unsupported 5-cation-layer Hf₀.₅Zr₀.₅O₂ (101) slab cleaved from the tetragonal P42/nmc phase, indexed using lattice parameters 3.6, 3.6 and 5.2 Å, alternating planes of hafnium and zirconium, uptake of 1 NH₃ per 45 Å² cell on each face by LDA on r2SCAN+rVV10 geometries (remark: not checked against measurements; it may have no barrier to the lower form; sensitive to the arrangement of H; only metastable) → abs. face-to-face vacuum-level offset 0.19 eV
polar o-phase (Pca21) ZrO₂ (100) film with 2 layers of metal ions and vacuum on both sides, polar axis: c, adsorbed H₂O: 2 per face, cell area: 26 Å² by r2SCAN+rVV10 (remark: not checked against measurements; sensitive to the arrangement of H) → abs. face-to-face vacuum-level offset 0.00 eV
free-standing (1̄11) slab of monoclinic (P21/c) HfO₂ with 5 cation layers, 4 × (O → NH) per face per cell, cell area 44 Å² by r2SCAN on r2SCAN+rVV10 geometries (remark: not checked against measurements; sensitive to the arrangement of H) → abs. face-to-face vacuum-level offset 0.00 eV